A Zn atom (bonded to 4 O; to 5 O without the defect; 2.07 Å from the defect) at an O vacancy (charge 0; the missing O was bonded to 1 In, 1 Ga and 2 Zn; nearest metals Zn at 2.1 Å, Ga at 2.2 Å, In at 2.3 Å, Zn at 2.4 Å and Zn at 3.0 Å) in a-InGaZnO$_4$ (low density, 4.75 g/cc) was studied in LAK on r2SCAN geometries (remark: such values missed their lab check; a learned potential made the glass), where its ⁶⁷Zn NQCC (C_Q) equals -19.5 MHz.